Simulation summary

* AgBa4GeHgSb [P4/mmm]: DFT-r2SCAN density 6.19 g/cm³, energy above the convex hull of competing phases 58 meV atom⁻¹, cohesive energy E_c 2.98 eV per atom, D(E_F) 0.05 per eV per atom
* MgO (magnesium monoxide) [P-6m2]: DFT-r2SCAN G 102 GPa, Young's modulus E 254 GPa [observed: MgO (NaCl type, Fm-3m): Young's modulus 310 GPa (polycrystal); MgO (cubic, Fm-3m): shear modulus 128 GPa (polycrystal, 293 K)]
* BeCd3Te4(010) [Pmn2_1]: r2SCAN+rVV10 γ_surf 0.36 J m-2
* C40GeSi39 [P3m1]: DFT-r2SCAN bulk modulus B 225 GPa
* Nb4W9Se26 [P-62c]: r2SCAN+rVV10 E_form -0.71 eV per atom
* BaLaPd2 [P4/mmm]: DFT-r2SCAN G 17 GPa, Young's modulus E 46 GPa
* BaCo2Si2 [I4/mmm]: DFT-r2SCAN rms group velocity of electrons at the Fermi energy 4.72 10⁵ m/s
* PbScAlS4 [C2/m]: DFT-r2SCAN density 3.93 g/cm³, cohesive energy E_c 4.58 eV per atom
* CdO9Sn3Zn2 [P3c1]: DFT-r2SCAN bulk modulus B 189 GPa
* I9In4K3Na2 [Immm]: r2SCAN+rVV10 G 9 GPa, Young's modulus E 22 GPa
* MgAlGe [Pnma]: DFT-r2SCAN computed E_g 0.00 eV
* CI2OPt [C2/c], boron-on-carbon substitution (B_C): the study of a defect (r2SCAN+rVV10, against HSE06's band edges, with one trapped carrier's self-interaction removed) defect formation energy at mid-gap under the most favorable growth conditions 2.59 eV